DFT results

According to ωB97X-D3(BJ), gaseous TaCl4(StBu) (name: (tert-butanethiolato)tetrachlorotantalum) has a θ_max(Cl–Ta–S) of 117 degrees. According to ωB97X-D3(BJ), gaseous TaCl4(SMe) (name: tetrachloro(methanethiolato)tantalum) has a θ_max(Cl–Ta–S) of 119 degrees.